At the r²SCAN level, a neutral O vacancy in ilmenite-type CuVO3 in R-3 (O-rich) shows a formation energy E_f of 3.9 eV.
According to r2SCAN+rVV10, Al3MnTa2 in R-3m has a magnetic moment per atom of 0.0 μB/atom.
According to r2SCAN+rVV10, the (110) face of In2Cu2Te3S in C2 has an E_vac − E_CBM (semilocal DFT) of 4.33 eV and a depth of the valence band maximum below the vacuum level in semilocal DFT of 4.91 eV.
According to r²SCAN, the (20-1) face of Fe5Sr5O14 in C2/m has a surface energy σ of 1.1 J/m^2.
According to HSE, CuLuS2 in Pnma has a theoretical min. direct gap of 2.78 eV and a theoretical E_g (with SOC) of 2.69 eV.
At the r²SCAN level, the (115) face of Sn4Ni15V in P4/mmm (remark: on (115), with the saddle 0.33 eV below the gas) shows a r²SCAN barrier height E_b for dissociative chemisorption of gaseous H2O of 0.00 eV.
According to r²SCAN, the (0001) surface of Ti3O in P312 has a surface energy σ of 1.9 J/m^2.
According to r2SCAN+rVV10, Ru3V2Mg in P-3m1 has a shear modulus of 121 GPa and a Young's modulus E of 309 GPa.
According to r2SCAN+U, the (110) face of inverse trirutile Mn2TeO6 in P4_2/mnm has an ionization potential (IP) of 6.9 eV.
According to r²SCAN, Zr4CN3 in R-3m has a shear modulus of 167 GPa and a Young's modulus E of 410 GPa.
At the r2SCAN+rVV10 level, the (10-14) face of calcite-type AlBO3 shows an E_vac − E_CBM (semilocal DFT) of 1.53 eV and a depth of the valence band maximum below the vacuum level in semilocal DFT of 8.35 eV.
At the HSE level, ZnNiGe2O6 in R3 shows a volume per atom of 10 Å³ per atom.
According to r²SCAN, InAu3Mg2Ac3 in Amm2 has a ΔE_f of -0.7 eV atom⁻¹.
According to a learned potential, in random cells that it relaxed and DFT didn't, TiHfC in C2/m (pair: Hf Ti) has an ordering energy from a machine-learning potential, with cells relaxed by the potential rather than by DFT of -12 meV atom⁻¹.
According to r²SCAN, the (100) face of rutile TiO2 in P4_2/mnm has an adsorption energy of the undissociated CH4 molecule with the r²SCAN meta-GGA of -0.08 eV.
According to r²SCAN, the (001) face of CoNbB2 in Pnma has a surface energy σ of 2.7 J/m^2.